DFT results

## OH-terminated α-cristobalite SiO₂(101) bearing 4.9 single Si–OH groups per square nanometer, Cl atom (bonded to In; accepting 2 H bonds from O) of intact adsorbed InMe2Cl, surface coverage 0.61 nm⁻²
HSE06 ΔSCF on r2SCAN+rVV10 geometries results
remark: not checked against measurements
core-level Cl 2p3/2 binding-energy shift (relative to Cl bonded to In in gaseous InMe2Cl): -0.19 eV

## bare Mo(110), Cl atom (bonded to Si, and to Mo of the surface; one of 2 alike) of intact adsorbed SiCl2, coverage 0.89 per nm²
PBEsol ΔSCF on r2SCAN+rVV10 geometries results
remark: not checked against measurements; at best metastable, as a reacted form is lower
Cl 2p3/2 binding energy shift relative to Cl bonded to Si in gas-phase SiCl₂ (work function of the adsorbate-free surface added): -2.46 eV

## HfO₂(001) (monoclinic, aminated, 3.8 bridging NH₂ + 3.8 bridging OH per nm²), Cl atom (bonded to B, and to Hf of the surface; accepting an H bond from N) of intact adsorbed BCl3, surface coverage 0.95 nm⁻²
r2SCAN ΔSCF on r2SCAN+rVV10 geometries results
remark: not checked against measurements; the surface is metastable, as it has a lower form
E_B(Cl 2p3/2) − E_B(Cl 2p3/2, Cl bonded to B in BCl₃ gas): -3.26 eV
initial-state contribution to the Cl 2p3/2 core-level shift relative to Cl bonded to B in gas-phase BCl₃: -1.61 eV
core-hole screening part of the Cl 2p3/2 CLS relative to Cl bonded to B in an isolated BCl₃ molecule: -1.65 eV

## W(110), with half a layer of O in threefold hollows (2×1), Cl atom (in Cl3Ti; bonded to Ti, and to 2 W of the surface) of the adsorbed product of the step TiCl4 → TiCl3* + Cl*, coverage 0.88 per nm²
r2SCAN ΔSCF on r2SCAN+rVV10 geometries results
remark: not checked against measurements; the product may have lower forms
Cl 2p3/2 binding energy shift relative to Cl bonded to Ti in gas-phase TiCl₄ (work function of the adsorbate-free surface added): -2.09 eV
Cl 2p3/2 BE shift, initial-state part (adsorbate-free surface WF added, reference: Cl bonded to Ti in gas-phase TiCl₄): 0.44 eV
Cl 2p3/2 BE shift due to final-state effects, referenced to Cl bound to Ti in TiCl₄ vapor (WF of the adsorbate-free surface added to the BE): -2.53 eV

## uncovered, distorted (100) face of TaN in its cubic phase, Cl atom (bonded to Si) of intact adsorbed SiCl4, surface coverage 0.65 nm⁻²
r2SCAN ΔSCF on r2SCAN+rVV10 geometries results
remark: not checked against measurements; the thin slab distorts; the surface is metastable, as it has a lower form; partly dissociated, with a bond stretched by over 18%; the slab is probably too thin, so it may be 0.4 eV off; at best metastable, as a reacted form is lower
Cl 2p3/2 binding energy shift relative to Cl bonded to Si in gas-phase SiCl₄ (work function of the adsorbate-free surface added): -3.64 eV
Cl 2p3/2 BE shift, initial-state part (adsorbate-free surface WF added, reference: Cl bonded to Si in gas-phase SiCl₄): -1.47 eV
Cl 2p3/2 BE shift due to final-state effects, referenced to Cl bound to Si in SiCl₄ vapor (WF of the adsorbate-free surface added to the BE): -2.17 eV

## hydroxylated bixbyite Y2O3(111), with 3.1 bridging OH per nm², Cl atom (bonded to 2 Y of the surface) of reacted MoO2Cl2 (split into ClMoO2 (on O and Y) and Cl (on Y)), coverage 0.52 per nm²
r2SCAN ΔSCF on r2SCAN+rVV10 geometries results
remark: not checked against measurements; other products may be lower
E_B(Cl 2p3/2) − E_B(Cl 2p3/2, Cl bonded to Mo in MoO₂Cl₂ gas): -4.71 eV
initial-state contribution to the Cl 2p3/2 core-level shift relative to Cl bonded to Mo in gas-phase MoO₂Cl₂: -3.70 eV
core-hole screening part of the Cl 2p3/2 CLS relative to Cl bonded to Mo in an isolated MoO₂Cl₂ molecule: -1.01 eV

## clean Si(100)-p(2×2) with buckled dimers, Cl atom (in Cl3W; bonded to W, and to Si of the surface; one of 2 alike) of reacted WCl5 (split into Cl3W (on Si) and 2 × Cl (on Si)), surface coverage 0.85 nm⁻²
PBEsol ΔSCF on r2SCAN+rVV10 geometries results
remark: not checked against measurements; other products may be lower
E_B(Cl 2p3/2) − E_B(Cl 2p3/2, Cl bonded to H in HCl gas): -2.67 eV

## pristine β-Ga₂O₃(010), Cl atom (bonded to 2 Ga of the surface) of reacted SiH2Cl2 (split into SiH2 (on O) and 2 × Cl (on Ga)), surface coverage 0.73 nm⁻²
HSE06 ΔSCF on r2SCAN+rVV10 geometries results
remark: not checked against measurements; the surface is metastable, as it has a lower form; other products may be lower
E_B(Cl 2p3/2) − E_B(Cl 2p3/2, Cl bonded to Si in SiH₂Cl₂ gas): -0.86 eV

## bare zinc-blende ZnS(110), Cl atom (bonded to Hf, and to Zn of the surface; one of 2 alike) of intact adsorbed HfCl4, coverage 0.82 per nm²
HSE06 ΔSCF on r2SCAN+rVV10 geometries results
remark: not checked against measurements
E_B(Cl 2p3/2) − E_B(Cl 2p3/2, Cl bonded to Hf in HfCl₄ gas): -1.80 eV

## clean C54-TiSi₂(001), Cl atom (bonded to Ti of the surface; one of 2 alike) of reacted SnCl4 (split into Cl2Sn (on Si and Ti) and 2 × Cl (on Ti)), surface coverage 0.64 nm⁻²
RPBE ΔSCF on r2SCAN+rVV10 geometries results
remark: not checked against measurements; the thin slab distorts; the surface is metastable, as it has a lower form; other products may be lower
Cl 2p3/2 binding energy shift relative to Cl bonded to Sn in gas-phase SnCl₄ (work function of the adsorbate-free surface added): -4.50 eV

## pristine GaN(101̄0), Cl atom (bonded to Si, and to Ga of the surface; Cl-Si 2.48 Å, Cl-surface Ga 2.31 Å) of intact adsorbed Si2Cl6, surface coverage 1.01 nm⁻²
r2SCAN ΔSCF on r2SCAN+rVV10 geometries results
remark: not checked against measurements; partly dissociated, with a bond stretched by over 18%; at best metastable, as a reacted form is lower
E_B(Cl 2p3/2) − E_B(Cl 2p3/2, Cl bonded to Si in Si₂Cl₆ gas): -2.43 eV
initial-state contribution to the Cl 2p3/2 core-level shift relative to Cl bonded to Si in gas-phase Si₂Cl₆: -0.63 eV
core-hole screening part of the Cl 2p3/2 CLS relative to Cl bonded to Si in an isolated Si₂Cl₆ molecule: -1.80 eV